DFT results

layer of (001)-oriented m-HfO₂ with an amorphous SiO₂ underlayer, O vacancy with 2 La in place of 2 Hf beside it (charge -2; 1.0 Å into the monoclinic HfO2 from the interface; nearest its centre are La at 1.7 Å, La at 1.9 Å and O at 2.1 Å) in a stack by PBEsol on HSE06 geometries (remark: atoms' shifts narrowly missed their lab check; one small model of the interface; includes a wider rearrangement of the stack) => initial-state O 1s binding-energy shift caused by the defect (one atom 2.1 Å from the defect's centre) -0.16 eV, initial-state O 1s binding-energy shift caused by the defect (one atom 2.8 Å from the defect's centre, the 3rd highest in value of 3 sorts there) -1.74 eV, initial-state O 1s binding-energy shift caused by the defect (one atom 2.8 Å from the defect's centre, the 2nd highest in value of 3 sorts there) -0.98 eV, initial-state O 1s binding-energy shift caused by the defect (one atom 2.8 Å from the defect's centre, the highest in value of 3 sorts there) -0.18 eV, initial-state O 1s binding-energy shift caused by the defect (one atom 2.9 Å from the defect's centre, the lower in value of 2 sorts there) -0.80 eV, initial-state O 1s binding-energy shift caused by the defect (one atom 2.9 Å from the defect's centre, the higher in value of 2 sorts there) -0.33 eV